Computed values

## Ba₂AuAs (space group R3m)
HSE06 hybrid DFT results
calculated lowest direct bandgap: 1.19 eV
calculated band gap with SOC: 1.02 eV
calculated lowest direct energy gap with spin–orbit effects: 1.14 eV

## Mg₂TaVO₆ (space group R3)
HSE06 hybrid DFT results
calculated lowest direct bandgap: 3.20 eV
calculated band gap with SOC: 3.12 eV

## KSmPdO₃ (space group C2/m)
HSE06 hybrid DFT results
remark: 4f levels left out
calculated lowest direct bandgap: 2.67 eV

## CaCo2F6 (space group P-31m)
HSE06 hybrid DFT results
calculated lowest direct bandgap: 5.07 eV